Calculated properties

Calculations on an O atom (bonded to 1 Ga and 2 Zn; 2.97 Å from the defect) at an O vacancy holding two H (charge 0; as two H on metals; the missing O was bonded to 2 In and 2 Zn; nearest metals In at 2.0 Å, Zn at 2.2 Å, In at 2.3 Å, Zn at 2.5 Å and Zn at 3.5 Å) in low-density amorphous InGaZnO₄ (5.53 g/cm³) with LAK on r2SCAN geometries (remark: such values missed their lab check; a learned potential made the glass) yield a C_Q (e²qQ/h) of ¹⁷O of 3.39 MHz.